First-principles data

Q: What does PBEsol give for SnSi5N8 [I-4]?
A: The lowest optical phonon at the zone centre (negative if imaginary) is 146.0 cm⁻¹, the mean electronic relative permittivity is 5.072, the long-wavelength refractive index (mean over directions) is 2.252 and the birefringence (extraordinary less ordinary index) is 0.002.

Q: What does LDA give for TaHf2S2Se4 [Cm]?
A: The density of states within about 0.2 eV of the Fermi level is 0.358 states/eV per atom.

Q: What does PBEsol give for CdZn4Lu6Si [Cmmm]?
A: The density of states within about 0.4 eV of the Fermi level is 0.641 states/eV per atom, the shear modulus (Hill average) is 40.50 GPa, the Young's modulus (Hill average) is 103.2 GPa, the Poisson's ratio (Hill average) is 0.275, the longitudinal speed of sound in a polycrystal is 3.644 km/s and the transverse speed of sound in a polycrystal is 2.032 km/s.

Task: estimate the LDA result for PNO [I212121].
Answer: calculated band gap 5.02 eV

Q: What does rVV10 give for Pb4Sb6S13 [P1]?
A: The hole mass (harmonic mean over directions) is 1.105 m_e.

Task: estimate the PET-OMat-S+D3(BJ) (machine-learned potential) result for Ba3As2Bi [P-62m].
Answer: elastic constant C44 13.10 GPa, Poisson's ratio (Hill average) 0.307, longitudinal speed of sound in a polycrystal 2.983 km/s, transverse speed of sound in a polycrystal 1.575 km/s and elastic Debye temperature 155.1 K

Task: estimate the PBEsol result for Ag3Li2KO6 [C2/m].
Answer: calculated smallest direct gap 0.534 eV

Q: What does PBEsol give for ordered Ba0.25Ca0.75S [Cmmm] (P2/m-ordered)?
A: The energy relative to the Cmmm order is 0.000 meV/atom.

Q: What does rev-vdW-DF2 give for TlLiBr2Cl2 [Cm]?
A: The electron effective mass is 0.36 m_e.

Task: estimate the r²SCAN result for Hg2CdMgS4 [P3m1].
Answer: electron effective mass 0.10 m_e

Task: estimate the PBEsol result for PdV3 [Pm-3m].
Answer: calculated band gap 0.00 eV
Measurements on PdV3 (A15, Pm-3n) find a band gap of 0 eV (a metal, no gap).

Q: What does HSE06 give for ScCs2I5 [P4/mmm] (under uniaxial strain of -1.5% in the [001] direction)?
A: The lattice constant a is 8.496 Å, the lattice constant c is 5.693 Å, the density is 3.820 g/cm³, the mean distance to the nearest neighbour is 3.186 Å, the shortest distance from I to its first shell of neighbours is 2.846 Å and the longest distance from I to its first shell of neighbours is 2.878 Å.

Task: estimate the PBEsol result for AlNiTi6 [Pm-3] ((001) plane strained biaxially by +1%, remaining dimensions unchanged).
Answer: density of states within about 0.2 eV of the Fermi level 1.388 states/eV per atom, energy relative to the unstrained cell 2.789 meV/atom and mean in-plane stress, positive in tension 2.821 GPa

Task: estimate the r²SCAN result for AlCdZr2 [P4/mmm] (at the lattice parameters of Zr2ZnAl).
Answer: bulk modulus 138 GPa

Q: What does PBEsol give for LaIn5Sr4 [P4/mmm] (remark: without LO-TO splitting)?
A: The highest zone-center phonon is 119 cm-1.

Q: What does r2SCAN+D3(BJ) give for C20H10N4O2 [P-1] (P = 4 GPa)?
A: The longest distance from H to its first shell of neighbours is 1.083 Å and the change in volume is -13.83 %.